DFT results

O3 adsorbed on Ru(10-15) precovered with 1.8 (EtCp) per nm², 1.69 nm² cell / rev-vdW-DF2 (remark: includes a transfer of charge that depends on the cell, and is probably overstated; an adsorbed state may be short-lived; only a state on top of the layer, and a chemisorbed one may have been missed; it may split as it lands) / longest O-O bond length in the adsorbate: 1.35 Å
amorphous In-Zn oxide (In:Zn = 1:3), O atom (of a hydroxyl; neighbours Zn at 2.04 Å (which has 4 O), Zn at 2.05 Å (4 O), In at 2.21 Å (6 O); H at 1.005 Å; 1.01 Å from the defect) at interstitial H (charge +1; as a hydroxyl; nearest metals Zn at 2.3 Å, Zn at 2.4 Å, In at 2.7 Å, Zn at 2.9 Å and Zn at 3.2 Å) / r2SCAN ΔSCF (remark: a learned potential made the glass; includes a lasting rearrangement of the glass; without the cell's charged background, about 0.2 eV higher per unit of positive charge) / O 1s chemical shift in binding energy, referenced to the average of all O sites in the defect-free film: 1.29 eV
amorphous indium gallium oxide with an atomic In:Ga ratio of 1:2, Ga atom (bonded to 5 O; 2.42 Å from the defect) at an O vacancy (charge +2; the missing O was bonded to 1 In and 2 Ga; nearest metals Ga at 2.1 Å, Ga at 2.4 Å, Ga at 2.8 Å, In at 3.2 Å and Ga at 3.4 Å) / HSE06 on r2SCAN geometries (remark: such values missed their lab check; a learned potential made the glass; includes a lasting rearrangement of the glass) / C_Q(⁷¹Ga): -19.3 MHz
monoclinic ZrO2 (P21/c), Ti on Zr's site next to interstitial F, in its lowest form at each charge / hybrid DFT (HSE06) (remark: not checked against measurements) / minimum eigenvalue of the elastic dipole tensor P(q = -1), electron chemical potential at the VBM (positive for a defect that expands the host): -6.9 eV / middle of the three eigenvalues of the elastic dipole P, charge state q = -1, Fermi level pinned at the VBM, P > 0 for expansion: -3.8 eV / maximum eigenvalue of the elastic dipole tensor Pij for q = -1 and EF = E_VBM (positive = expansive): -1.6 eV
Ni3Si (Pm-3m), Ni migration by the vacancy mechanism, self-diffusion, rich limits set by the pure elements or spontaneous vacancies, ignoring other compounds / optB86b-vdW on r2SCAN geometries (remark: the same calculation in r2SCAN missed its lab check; an upper bound; diffusion in real samples may be far faster) / diffusion activation energy at the equilibrium vacancy concentration under Ni-rich conditions: 2.58 eV / diffusion activation energy at the equilibrium vacancy concentration under Si-rich conditions: 1.98 eV
gaseous TeMe(NHtBu)⁺, doublet, cation of: (tert-butylamido)(methyl)tellurium / ωB97X-D3(BJ) (remark: the ion is at best metastable) / Te–C interatomic distance (central atom to ligand): 2.099 Å / distance between Te and N: 1.933 Å / angle C-Te-N: 95 deg
amorphous phase of In-Ga-Zn-O with 2:1:2 cation stoichiometry, O atom (bonded to 1 Ga and 3 Zn; 2.91 Å from the defect) at an O vacancy with one H 3.5 Å away (charge -1; as H on metal; the missing O was bonded to 1 In, 1 Ga and 1 Zn; the metals nearest to the vacant site are Zn at 1.7 Å, In at 1.9 Å, In at 2.4 Å, Zn at 3.3 Å and In at 3.4 Å) / DFT (r2SCAN) (remark: not checked against measurements; a learned potential made the glass; it may ionize in a larger cell; metals trap two of the electrons, and in HSE06 such forms are almost never as stable as charge +1; without the cell's charged background, about 0.2 eV higher per unit of positive charge; with the core hole its sign may differ) / initial-state O 1s core-level binding energy shift relative to the O average in the defect-free film: 0.47 eV / O 1s BE shift (initial state only, same atom, defective minus pristine): -0.04 eV
otherwise hydrogen-terminated Si(110) surface, those unreacted Si-H bonds that were held in place (8 per cell) around the step Ge2H6(g) → GeH3* + GeH3* (at two bonded surface atoms (bare Si and bare Ge)), A_cell = 1.3 nm² / finite-field PBEsol (remark: not checked against measurements; each bond is taken as a local mode) / sum of the infrared intensities of their stretching vibrations before the step, for light polarized along the surface normal: 57 km/mol
C-type (bixbyite) In2O3(111) without adsorbates, surface O atom (bonded to 2 In, and to Ti of the adsorbate; 0.1 Å below the adsorbate-free surface's top heavy atom) beside reacted TiCl4 (split into Cl3Ti (on In and O) and Cl (on In)), adsorbed at a surface density of 0.56 × 10¹⁴ per cm² / r2SCAN+rVV10 (remark: other products may be lower) / shortest O–In bond: 2.22 Å / distance from O to its farthest bonded In neighbor: 2.26 Å / O–Ti bond length to the adsorbate: 1.82 Å
slab of Pca2_1 Hf0.5Zr0.5O2(111) in contact on both sides with the (111) surface of short-circuited iridium electrodes, 6 cation planes thick, ordered alloy, fcc Ir strained to fit the film, abrupt single-domain model, polarization counted from cubic fluorite, with 1/2 O added and 1/2 H added for each outermost cation at its top interface, polarized toward the top interface / PBEsol on r2SCAN+rVV10 geometries (remark: not checked against measurements) / electron barrier shift ΔΦe at the upper interface (nonstoichiometric minus stoichiometric): 0.58 eV
atomic Cl on Co/Si-terminated CoSi(100) precovered with 1.9 cyclopentadienyl (Cp) groups per nm², lateral cell area: 1.56 nm² / rev-vdW-DF2 (remark: this method missed its lab check on clean surfaces; the clean surface's cell may differ in width) / weakening of adsorption relative to the clean surface (positive if weaker): -0.07 eV
hydroxyl-covered monoclinic HfO2(-111) with OH densities of 2.3 nm⁻² (terminal) and 2.3 nm⁻² (bridging), O atom (bonded to C, and to Hf of the surface; one of 3 alike) of intact adsorbed dicobalt hexacarbonyl tert-butylacetylene, adsorbed at a surface density of 0.76 × 10¹⁴ per cm² / r2SCAN on r2SCAN+rVV10 geometries (remark: less sure, as electrons probably drifted into a level that the hole pulls down) / O Bader charge (core-hole state, incl. hole charge): -0.73 e / change in adsorbate Bader electron population from the ground state to the core-hole state (overestimates electron transfer): 0.09
the aqueous conversion of [La(SO4)2(H2O)7]⁻ (capped square antiprismatic, singlet, ligand bound by 2 sulfuryl O) to [La(SO4)2(H2O)6]⁻ (capped square antiprismatic, singlet, ligand bound by 3 sulfuryl O), balanced by liquid water; ligand, in any protonation state: sulfate / r2SCAN-D4/SMD//B3LYP-D4 with no outer waters (remark: not checked against measurements) / standard free energy change ΔG° at 25 °C: -4.0 kJ/mol
Nb diffusion along the coincidence interface of Rh(111) with Ti-terminated TiN(111), matched at 16:13 surface cells, rotated by 13.9°, TiN strained by -0.4% and -0.4% / DFT (PBEsol) (remark: the same calculation in r2SCAN missed its lab check; an idealized interface; metastable, as the host can rebuild around the defect) / diffusion activation energy along [-101], including any defect formation: 3.61 eV / diffusion activation energy along [1-21], including any defect formation: 3.61 eV / minimum activation energy over directions, referenced to bulk diffusion: -0.42 eV / minimum Qgb plus segregation energy, relative to lattice diffusion: -0.31 eV
zinc-blende SeZn (F-43m), interstitial H atom, charge -1, atom: Se with 4 Zn at 2.42 to 2.90 Å, 4.7 Å from the defect / HSE06 ΔSCF on r2SCAN geometries (remark: such values missed their lab check, which had only other elements) / ΔEB(Se 3d) relative to the perfect crystal: -0.68 eV
H-terminated Ge(110) (one H per top Ge atom) with 4.4 HCl per nm² adsorbed, reaction HCl(g) → HCl(surface, split or whole), A = 1.36 nm² per surface cell / HSE06//r2SCAN+rVV10 (remark: r2SCAN+rVV10 missed its lab check on metals; a rebuilt layer, which a real surface needn't reach) / integral reaction energy at this coverage, averaged from zero coverage: -0.08 eV / mean energy change of the reaction on going from 2.9 nm⁻² to this coverage: -0.10 eV
4H-CSi, complex formed by a vacancy on the Si sublattice and an interstitial F atom, 4H host, defect with charge -1 and Cs point-group symmetry / RPBE at r2SCAN's lattice (remark: the ground state's spin is unsure) / length of the defect's F-C bond: 1.451 Å
wurtzite AlN, Pt on the Al site, charge -1, spin 1, about Cs symmetry, nucleus: N with 3 Al at 1.84 to 1.85 Å and 1 Pt at 2.17 Å, 2.17 Å from the atom with the most spin / r2SCAN on HSE06 geometries (remark: in a test radical the isotropic part was over 25% off the all-electron value) / isotropic ¹⁴N hfcc: 13.7 MHz / ¹⁴N dipolar HFCC A_dip (A∥ = A_iso + 2A_dip): 4.32 MHz
aqueous-phase Ge–Ge cleavage reaction of Ge(GeH3)(OH)2-GeH3 (a cluster model for Ge) with F⁻, no extra explicit H2O, [etchant] = 1 M, associative mechanism / B3LYP-D4/C-PCM (remark: this method missed its lab check; with so few waters the barrier may be far off; ωB97M-V's barriers for Ge and SiGe are far above those from measured etch rates) / Gibbs free energy rise ΔG (25 °C, between the two barrier-defining points of ωB97M-V): 72.3 kJ/mol
gas-phase proton-transfer reaction SiBrI3 + HI → SiI4 + HBr / transition-state theory with Eckart tunneling on PW6B95-D3(BJ)//ωB97X-D3(BJ) (remark: the same calculation in ωB97M-V missed its lab check on rates) / log₁₀ of the second-order rate constant (cm³ molecule⁻¹ s⁻¹) in the infinite-pressure limit at 100 °C: -36.0 / log₁₀ of the second-order rate constant (cm³ molecule⁻¹ s⁻¹) in the infinite-pressure limit at 200 °C: -31.2 / log₁₀ of the second-order rate constant (cm³ molecule⁻¹ s⁻¹) in the infinite-pressure limit at 300 °C: -28.0 / log₁₀ of the second-order rate constant (cm³ molecule⁻¹ s⁻¹) in the infinite-pressure limit at 400 °C: -25.8
amorphous InGaZnO4, O atom (neighbours Ga at 1.80 Å (which has 3 O), Ga at 1.86 Å (5 O), Zn at 2.00 Å (4 O); 3.19 Å from the defect) at an O vacancy holding one H (charge 0; as H on metal; the missing O was bonded to 2 Ga and 1 Zn; nearest metals Ga at 1.7 Å, Ga at 1.8 Å, Zn at 2.0 Å, Zn at 3.8 Å and In at 3.8 Å) / HSE06 on r2SCAN geometries (remark: not checked against measurements; a learned potential made the glass; it may ionize in a larger cell; this form is never the stable one in HSE06) / contact hyperfine parameter for O-17: -58.7 MHz / principal value of A(¹⁷O) with the smallest magnitude: -43.9 MHz / intermediate-magnitude principal component of the oxygen-17 hyperfine interaction: -44.4 MHz / largest-magnitude principal component of the oxygen-17 hyperfine interaction: -87.8 MHz
gas-phase ligand exchange WH2Cp2 + SiH3N(CH3)2 → WH(N(CH3)2)Cp2 + SiH4 / PW6B95-D3(BJ)//ωB97X-D3(BJ) (remark: not checked against measurements; part of the path wasn't followed, so the barrier may be higher) / H(TS) − H(separated reactants) at 298 K on the singlet (S = 0) surface: 219.1 kJ/mol
Ga dangling bond (backed by two As and one O) with added NH2 near the interface of Al2O3 on cation-terminated In0.5Ga0.5As(001), 0.4 Å below interface 1 on the In0.5Ga0.5As side, top Al2O3/cation-terminated In0.5Ga0.5As(001) interface / DFT (r2SCAN) (remark: one site in one model; this method missed its lab check) / bond length N-H (q = 0): 1.017 Å / harmonic-approximation N-H stretch wavenumber ν̃ at q = 0: 3468 1/cm / anharmonic N-H stretch LVM frequency, charge state 0: 3310 1/cm / harmonic vibrational frequency of the N-D stretch, charge 0: 2534 1/cm / anharmonic N–D stretching-mode wavenumber (q = 0): 2449 1/cm
gas-phase proton-transfer reaction Rh(NH2)2F4 + NH3 → Rh(NH2)3F3 + HF / transition-state theory with Eckart tunneling on r2SCAN-D4//ωB97X-D3(BJ) (remark: the same calculation in ωB97M-V missed its lab check on rates; needs a change of spin, so may be far slower) / lg(k/cm³ molecule⁻¹ s⁻¹) for reaction on the quartet spin surface at 100 °C and p → ∞: -19.5 / lg(k/cm³ molecule⁻¹ s⁻¹) for reaction on the quartet spin surface at 200 °C and p → ∞: -18.0 / lg(k/cm³ molecule⁻¹ s⁻¹) for reaction on the quartet spin surface at 300 °C and p → ∞: -17.0 / lg(k/cm³ molecule⁻¹ s⁻¹) for reaction on the quartet spin surface at 400 °C and p → ∞: -16.2
HfZrO4 (P-1), interstitial Co, an ordered alloy, in the growth that favours it most, with chemical potentials relative to the elements of 0 eV for Co / r2SCAN with HSE06 band edges (remark: a lower state may be missing; not checked against measurements) / E_f(q = +3, EF = E_VBM): -4.98 eV / E_f(q = +2, EF = E_VBM): -3.64 eV / E_f(q = +1, EF = E_VBM): -0.61 eV / E_f(q = 0, EF = E_VBM): 3.49 eV / E_f(q = -1, EF = E_VBM): 7.93 eV / defect formation energy with EF halfway between the VBM and CBM: 1.74 eV
amorphous Ga-Zn oxide (Ga:Zn = 1:1), Zn atom (bonded to 4 O; 2.70 Å from the defect) at interstitial H (charge -1; as a hydroxyl; nearest metals Ga at 2.5 Å, Zn at 2.6 Å, Zn at 2.7 Å, Ga at 2.7 Å and Ga at 3.6 Å) / DFT (r2SCAN) (remark: not checked against measurements; a learned potential made the glass; metals trap two of the electrons; includes a lasting rearrangement of the glass; without the cell's charged background, about 0.2 eV higher per unit of positive charge; with the core hole its sign may differ) / initial-state Zn 1s core-level binding energy shift relative to the Zn average in the defect-free film: -0.05 eV / Zn 1s BE shift (initial state only, same atom, defective minus pristine): -0.17 eV
CuCl bulk phase (F-43m), etch reaction CuCl(s) + pyridine(g) → CuCl(py)(g) (py = pyridine) / HSE06-D3(BJ)//r2SCAN+rVV10 (remark: only r2SCAN+rVV10 has a lab check's verdict) / overall reaction energy per atom removed: 0.61 eV
amorphous phase of In-Ga-Zn-O with 5:1:3 cation stoichiometry, O atom (neighbours Zn at 1.87 Å (which has 4 O), In at 2.08 Å (5 O), In at 2.12 Å (5 O); 2.62 Å from the defect) at an O vacancy holding one H (charge -1; as H on metal; the missing O was bonded to 3 In and 1 Zn; nearest metals In at 2.0 Å, In at 2.0 Å, Zn at 2.3 Å, In at 2.5 Å and In at 3.7 Å) / HSE06 on r2SCAN geometries (remark: such values missed their lab check; a learned potential made the glass; it may ionize in a larger cell; metals trap two of the electrons, and in HSE06 such forms are almost never as stable as charge +1) / C_Q (e²qQ/h) of ¹⁷O: 3.15 MHz / EFG tensor asymmetry: 0.60
2H-WSe2 (P63/mmc) substitutionally doped with oxygen to 6.7×10²⁰ cm⁻³ (2.08% of the selenium sites), layered bulk crystal, periodic neutral dopants, pristine r2SCAN+rVV10 cell, no SOC / r2SCAN on r2SCAN+rVV10 geometries (remark: not checked against measurements) / impurity scattering potential for electrons (rms matrix element times cell volume) at q = 0.64 Å⁻¹ and 0.01 eV from the conduction band edge: 25 eV Å³
acid hydrolysis of the Si–N bond in the silicon nitride cluster model Si(NH2)2(OH)-NHSiH3 by H3O⁺ in aqueous solution, with 6 extra explicit water molecules and 1 M etchant, via an associative route / ωB97M-V/C-PCM//B3LYP-D4 (remark: this method missed its lab check) / ΔG(separated reactants → reactant complex) at 25 °C: -24.8 kJ/mol / ΔG‡(TS1) vs. separated reactants (Si–O formation, 25 °C): 1.0 kJ/mol / free-energy difference at 25 °C (first intermediate, an adduct, minus separated reactants): -18.0 kJ/mol / Gibbs free energy of TS2 (2 H transfers) relative to the separated reactants at 25 °C: -7.4 kJ/mol / Gibbs free energy change from the separated reactants to the second intermediate, an adduct, at 25 °C: -13.7 kJ/mol / G_rel of the 3rd intermediate (adduct, T = 25 °C, zero at isolated reactants): -66.7 kJ/mol
cubic ordered In0.75Al0.25As (P-43m), Sr on the Al site, chemically ordered alloy, elemental reservoirs (Δμi = 0 for all species) / hybrid DFT (HSE06) (remark: not checked against measurements) / defect formation energy with EF halfway between the VBM and CBM: 0.94 eV / equilibrium charge state for a mid-gap Fermi level: -1 e / E_f(q = 0, EF = E_VBM): 1.17 eV / E_f(q = -1, EF = E_VBM): 1.46 eV
amorphous-state AlOF, ligand transfer F* + HI → I* + HF, which hands I to a top Al atom (originally bonded to 4 F and 2 O), A = 1.39 nm² per surface cell / rev-vdW-DF2//r2SCAN+rVV10 (remark: not checked against measurements; one site of one small amorphous model; the starting site has a lower form) / E_ads of the reactant prior to reaction (more negative = stronger binding): -0.59 eV / reaction energy ΔE = E(separated products) − E(separated reactants): 0.51 eV / energy of reaction from the isolated reactants to the adsorbed products, without desorption: 0.42 eV / energy of the desorbed gaseous product relative to its adsorbed state: 0.09 eV